{"compound": "Lu9ZnGa2", "space_group": "Cmmm", "system": "on the lattice of Y9ZnGa2", "method": "DFT-HSE06", "theoretical bandgap energy [eV]": 0.00}
{"compound": "CdCr2C", "space_group": "Cm", "system": "spin spiral, turn angle 120°", "method": "DFT-PBEsol", "electronic DOS in a window of about ±0.4 eV centered on the Fermi energy [states/eV per atom]": 0.884, "ΔE relative to the FM-initialised state [meV per Cr atom]": 0.362}
{"compound": "Cu4Sc3", "space_group": "I4/mmm", "method": "rev-vdW-DF2", "electronic DOS in a window of about ±0.2 eV centered on the Fermi energy [states/eV per atom]": 0.700, "spin polarisation in the vicinity of the Fermi level [%]": 35.16, "largest local spin magnetic moment μ_spin [μ_B]": 0.264}
{"compound": "MnHgTe2", "space_group": "P3m1", "method": "DFT-PBEsol", "remark": "not the ground state", "net magnetization [μB per atom]": 1.24}